Calculations on 6H-carborundum (space group P63mc, no. 186) (starting from P63mc structure 2) with GFN1-xTB (tight binding) yield a ΔE relative to R3m of -4.70 meV per atom.